NiAs-type MgSe by r²SCAN → density 4.19 g/cm³, energy above competing phases 25 meV/atom, cohesive energy 3.57 eV/atom [measured: MgSe (phase not stated): density = 4.21 g/cm³, cohesive energy = 662 kJ/mol, or 3.43 eV per atom (heats of formation)]
Sb1 Sn1 Te3 Y2 in R3m, rhombohedral by vdW-DF-cx → density 5.92 g/cm³, energy above competing phases 173 meV/atom, states at Fermi level 0.50 per eV per atom
Hf2 Pt3 Ti1 Zn3 in Pnma, orthorhombic by r²SCAN → density 13.10 g/cm³, energy above competing phases 85 meV/atom, cohesive energy 5.10 eV/atom, states at Fermi level 0.58 per eV per atom
Bi2 K1 Te3 Y4 in R-3m, rhombohedral by r2SCAN+rVV10 → density 6.17 g/cm³, energy above competing phases 9 meV/atom, cohesive energy 4.53 eV/atom, states at Fermi level 0.18 per eV per atom
Al1 Be4 Co1 in F-43m, cubic by r²SCAN → density 3.88 g/cm³, energy above competing phases -140 meV/atom, cohesive energy 4.24 eV/atom
Al1 Co2 Pr2 in C2/c, monoclinic by r²SCAN → density 6.84 g/cm³, energy above competing phases 105 meV/atom, states at Fermi level 0.74 per eV per atom
AlH2SBr3 in Pmn21 by r2SCAN+rVV10 → density 2.95 g/cm³, cohesive energy 3.09 eV/atom [measured: AlH2SBr3 (P-3m1): density = 2.81 g/cm³ (X-ray density)]
Bi1 La2 Na1 S1 Se1 in P3m1, trigonal by rev-vdW-DF2 → density 5.78 g/cm³
Au1 La1 Li1 O6 Y1 in P21, monoclinic by r²SCAN → density 7.25 g/cm³, energy above competing phases 36 meV/atom, cohesive energy 5.31 eV/atom
Hf1 Pb1 S3 in R3c, rhombohedral by r2SCAN+rVV10 → density 6.78 g/cm³, energy above competing phases 69 meV/atom, cohesive energy 5.10 eV/atom [measured: Hf1 Pb1 S3 (orthorhombic, Pnma): density = 6.84 g/cm³ (X-ray density)]
Ni1 P1 S3 in C2/m, monoclinic by r2SCAN+rVV10 → density 3.34 g/cm³, energy above competing phases -63 meV/atom, cohesive energy 3.95 eV/atom
Ba1 Nb1 O6 V1 in Pmc21, orthorhombic by r2SCAN+rVV10 → density 5.36 g/cm³, energy above competing phases 62 meV/atom, cohesive energy 6.39 eV/atom
ScNb3O6 in P6322 by r²SCAN → density 5.87 g/cm³, energy above competing phases -42 meV/atom, cohesive energy 6.98 eV/atom
M'-YTaO4 in P2/c by r²SCAN → density 7.53 g/cm³, cohesive energy 7.47 eV/atom [measured: YTaO4 (M' monoclinic, P2/c): density = 7.55 g/cm³ (lightly doped phosphor)]
Ge2 Sn1 Te3 in Cm, monoclinic by r2SCAN+rVV10 → density 6.24 g/cm³, energy above competing phases 24 meV/atom, cohesive energy 3.30 eV/atom
Bi2 Mg1 Ni2 Ti1 in R3m, rhombohedral by r²SCAN → density 8.83 g/cm³, cohesive energy 3.68 eV/atom
In1 P1 Se3 Zn3 in R3m, rhombohedral by r2SCAN+rVV10 → density 5.16 g/cm³, energy above competing phases 17 meV/atom, cohesive energy 3.11 eV/atom
ordered Mg0.25Hg0.75 in Pm-3m, cubic by r²SCAN → density 11.68 g/cm³, energy above competing phases 50 meV/atom, cohesive energy 0.83 eV/atom, states at Fermi level 0.33 per eV per atom
NbVO5 in P4 by r2SCAN+rVV10 → density 4.13 g/cm³, energy above competing phases 15 meV/atom, cohesive energy 6.43 eV/atom
WO3 in I-43m by r²SCAN → density 6.91 g/cm³, energy above competing phases -44 meV/atom, cohesive energy 6.43 eV/atom [measured: WO3 (P21/c): density = 7.16 g/cm³, cohesive energy = 2439.8 kJ/mol (atomisation enthalpy at 298 K)]
In2 Li1 S4 in Fd-3m, cubic by r2SCAN+rVV10 → density 4.00 g/cm³, energy above competing phases 151 meV/atom, cohesive energy 3.52 eV/atom, states at Fermi level 0.54 per eV per atom
Po2 Te3 in R-3m, rhombohedral by GGA-PBEsol → density 8.07 g/cm³, energy above competing phases 8 meV/atom, states at Fermi level 0.56 per eV per atom
Al1 Cr12 O48 Rh7 in P1, triclinic by r2SCAN+U → density 3.79 g/cm³, energy above competing phases 35 meV/atom
Li1 Mg1 Pt1 in F-43m, cubic by r²SCAN → density 6.73 g/cm³, energy above competing phases 246 meV/atom, cohesive energy 3.42 eV/atom, states at Fermi level 0.49 per eV per atom
Hf3 Te1 in Pm-3n, cubic by r²SCAN → density 12.90 g/cm³, energy above competing phases 244 meV/atom, cohesive energy 5.53 eV/atom, states at Fermi level 1.09 per eV per atom
Fe1 Ho6 Mg1 Ni8 Sb8 in F-43m, cubic by r²SCAN → density 8.64 g/cm³, energy above competing phases 54 meV/atom, states at Fermi level 0.19 per eV per atom
As1 Ho3 S1 Se1 in Imm2, orthorhombic by r2SCAN+rVV10 → density 8.44 g/cm³, energy above competing phases 13 meV/atom, states at Fermi level 0.36 per eV per atom
Ag3 Br3 I1 O1 Y1 in P4/nmm, tetragonal by r²SCAN → density 6.05 g/cm³, energy above competing phases 42 meV/atom, cohesive energy 3.62 eV/atom
ordered PbCd0.5Zn1.5WO6 in I41/acd, tetragonal by r2SCAN+U → density 8.11 g/cm³, energy above competing phases 35 meV/atom
Cu1 Sc2 Tc1 in Pmma, orthorhombic by r²SCAN → density 6.15 g/cm³, energy above competing phases 56 meV/atom, cohesive energy 4.76 eV/atom, states at Fermi level 0.74 per eV per atom
La1 Lu1 O7 Ti2 in P21, monoclinic by r2SCAN+U → density 6.53 g/cm³, energy above competing phases 40 meV/atom
GdSbSiO6 in P312 by r²SCAN → density 6.28 g/cm³, energy above competing phases 55 meV/atom, cohesive energy 5.81 eV/atom